First-principles data

wurtzite gallium nitride, Mg(Ga)–Mn(Ga), charge 0, spin 3/2, about Cs symmetry, nucleus: N with 1 Mn at 1.81 Å, 2 Ga at 1.97 to 1.98 Å and 1 Mg at 2.12 Å, 1.81 Å from the atom with the most spin
functional: r²SCAN on HSE06 geometries
remark: in a test radical the isotropic part was over 25% off the all-electron value
isotropic ¹⁴N hyperfine coupling a: -2.41 MHz
axial ¹⁴N hyperfine coupling b (A∥ = a + 2b): -1.68 MHz

gaseous Al(OH)(Me-amd)2, name: bis(N,N'-dimethylacetamidinato)(hydroxo)aluminium
functional: ωB97M-V without VV10//ωB97X-D3(BJ)
remark: not checked against measurements
mean static electronic polarizability: 23.2 Å³

In-Ga-Zn oxide (amorphous, 3:2:1 metal atomic ratio), O atom (bonded to 2 In, 1 Ga and 1 Zn; 3.10 Å from the defect) at interstitial H (charge +1; as a hydroxyl; nearest metals Ga at 2.5 Å, In at 2.6 Å, In at 2.7 Å, In at 2.8 Å and In at 2.8 Å)
functional: r2SCAN
remark: not checked against measurements; a learned potential made the glass; without the cell's charged background, about 0.2 eV higher per unit of positive charge; with the core hole its sign may differ
initial-state O 1s binding-energy shift (relative to its element's mean in the defect-free film): 0.27 eV
initial-state O 1s binding-energy shift (relative to the same atom without the defect): 0.38 eV

molybdenum [Im-3m], substrate-free layer, 1.18 nm thick, parallel to the (111) plane, thickness: 13 atomic layers, top-side adsorbate: ordered F at 5.8 atoms/nm², temperature: 300 K, transport direction: [1-21]
functional: RPBE on rescaled r²SCAN geometries
remark: not checked against measurements
ballistic conductance per width: 6.81 G₀/nm
ballistic conductance per cross-sectional area: 0.443 ×10¹⁵ S/m²
ratio to the bulk's ballistic conductance per area: 0.366
ratio to the bulk's conductivity (at the same constant relaxation time): 0.122
ratio to the clean film's ballistic conductance (along the same crystal direction): 0.881

MoF6* ⟶ MoF5* + F* on a 14.8 nm⁻² F-precovered, Si-terminated Mo3Si(110) surface, simulation cell of 1.35 nm² in the surface plane
functional: harmonic transition-state theory on r²SCAN+rVV10//rev-vdW-DF2
remark: the same calculation in rev-vdW-DF2 missed its lab check on clean surfaces' barriers; the surface itself rearranges; the layer has a lower arrangement that the search missed; the saddle has no imaginary mode on a rigid slab; the layer rearranges into a higher form than its reference, and a lower one may exist; may include a further rebuilding of the surface
log10 of the forward rate constant in s⁻¹ (200 °C): 9.5
log10 of the forward rate constant in s⁻¹ (300 °C): 10.0
log10 of the forward rate constant in s⁻¹ (400 °C): 10.4

fluorinated (111)-oriented slab of bixbyite In2O3 with 3.4 × 10¹⁴ fluorine atoms per cm², ligand transfer F* + AlH(CH3)2 → H* + AlF(CH3)2, which hands H to a top In atom (originally bonded to 3 O and 3 F), lateral cell area of 1.78 nm²
functional: HSE06-D3(BJ)//r²SCAN+rVV10
remark: r2SCAN+rVV10 missed its lab check on barriers; a higher saddle may lie on the way; a lower path may exist; the barrier may be largely the molecule's release from another site
transition-state energy (relative to the separated reactants): -1.38 eV
reverse barrier (from the adsorbed products): 0.50 eV

(110) face of germanium capped with chlorine atoms, reaction GeCl2(g) + Cl* → GeCl3* (insertion in a surface bond) at a surface Ge atom, 1.36 nm² slab cell
functional: rev-vdW-DF2//r²SCAN+rVV10
remark: not checked against measurements; includes the strain of a crowded layer
adsorption energy before reaction (negative if bound): -0.49 eV
reaction energy (from the separated reactants to the product): 0.66 eV

gaseous SbMe2Ph⁺, doublet, cation of: dimethyl(phenyl)antimony
functional: ωB97X-D3(BJ)
Hirshfeld charge on the Sb atom: 0.63 e
Hirshfeld charge on each methyl ligand: 0.09 e
Hirshfeld charge on the phenyl ligand: 0.18 e
Hirshfeld spin population on the Sb atom: 0.64
Hirshfeld spin population on each methyl ligand: 0.1
Hirshfeld spin population on the phenyl ligand: 0.17